Computed values

## α-AlF3(01-12) with one added AlF3 unit, reaction Al(tfac)3* → Al(tfac)3(g) (tfac = trifluoroacetylacetonate) at the added Al atom (originally bonded to 5 F), 1.92 nm² cell
ωB97M-V//r²SCAN+rVV10 results
remark: not checked against measurements; a state may be metastable
energy required for desorption of the etch product: 3.81 eV

## (10-14) MnCl$_{2}$ surface, reaction Mn(NMe3)* + 2 Cl* → Mn vacancy + MnCl2(NMe3)(g) at a top Mn atom (originally bonded to 5 Cl), 1.58 nm² cell
r²SCAN+rVV10 results
remark: not checked against measurements
energy required for desorption of the etch product: 2.75 eV